Simulation summary

Within RPA@r²SCAN, Si₂Se₂SO (space group C2) is found to have a mixing enthalpy with respect to C2 Si₂S₃O and C2 Si₂Se₃O of 0.134 meV/atom.